ordered Sn$_{0.1}$Si$_{0.9}$ in Cm, Si-site Ge ($\mathrm{Ge_{Si}}$) (site 1 of 5), 1-in-27 replacement / r2SCAN+SOC (remark: doubtful: it includes the strain energy of another functional's geometry) / substitution energy 0.0 eV
La5Si3O in P63/mcm, Cl substituting for O, 1 in 4 / BLYP (remark: doubtful: it includes the strain energy of another functional's geometry) / substitution energy 2.5 eV